Computed values

TlHgAu(CN)3 (space group C2/m) | r2SCAN+rVV10 | density ρ 6.74 g/cm3 | ΔE vs. competing phases 376 meV atom⁻¹ | atomisation energy per atom 4.59 eV per atom
orthorhombic lanthanum gallium oxide (space group Pnma) | GGA-PBE | density ρ 6.97 g/cm3 | ΔE vs. competing phases 33 meV atom⁻¹ | atomisation energy per atom 5.89 eV per atom [experiment: density 7.208 g/cm³ (perovskite, from unit-cell volume)]
Mg4Au2P3 (space group R-3m) | r²SCAN | density ρ 5.22 g/cm3 | ΔE vs. competing phases 296 meV atom⁻¹ | atomisation energy per atom 3.00 eV per atom | DOS at the Fermi level 0.23 per eV per atom
BaSrZrTiN4 (space group P4mm) | r²SCAN | density ρ 5.31 g/cm3 | ΔE vs. competing phases 35 meV atom⁻¹ | atomisation energy per atom 5.71 eV per atom
Li2CaTe2 (space group P-3m1) | r²SCAN | density ρ 3.83 g/cm3 | ΔE vs. competing phases 1 meV atom⁻¹
triberyllium dinitride (Be3N2) (space group Ia-3) | r2SCAN+rVV10 | density ρ 2.75 g/cm3 | ΔE vs. competing phases -1242 meV atom⁻¹ | atomisation energy per atom 5.51 eV per atom [experiment: density 2.71 g/cm³ (printed as specific gravity)]
Rb3Sr2Gd3O8 (space group R-3m) | GGA-PBE | density ρ 6.02 g/cm3 | ΔE vs. competing phases 28 meV atom⁻¹ | atomisation energy per atom 5.22 eV per atom
SrGe(BO3)2 (space group Pa-3), ISPIN = 1 | r²SCAN | density ρ 4.58 g/cm3 | atomisation energy per atom 5.98 eV per atom
Fe2CoIr (space group Fm-3m) | r2SCAN+rVV10 | density ρ 11.98 g/cm3 | ΔE vs. competing phases 28 meV atom⁻¹ | atomisation energy per atom 5.78 eV per atom | DOS at the Fermi level 0.64 per eV per atom
YScPd2 (space group Fm-3m) | r²SCAN | density ρ 7.31 g/cm3 | ΔE vs. competing phases 46 meV atom⁻¹ | atomisation energy per atom 4.96 eV per atom | DOS at the Fermi level 0.59 per eV per atom
Ca2PbI6 (space group P4_2/m) | r²SCAN | density ρ 3.20 g/cm3 | ΔE vs. competing phases 22 meV atom⁻¹ | atomisation energy per atom 3.09 eV per atom
CeCo2Be2 (space group I4/mmm) | GGA-PBE | density ρ 6.90 g/cm3 | ΔE vs. competing phases 149 meV atom⁻¹ | atomisation energy per atom 4.48 eV per atom | DOS at the Fermi level 0.97 per eV per atom